DFT results

1. zinc-blende GaSb (F4̄3m), at a pressure of 3 GPa: LDA (remark: doubtful) conduction-band effective mass 0.02 m_0; vs lab value: GaSb (zincblende, F-43m) at ambient pressure: electron mass 0.041 m_e (295 K)
2. Zn₇S₄Se₃ (R3m): r2SCAN conduction-band effective mass 0.17 m_0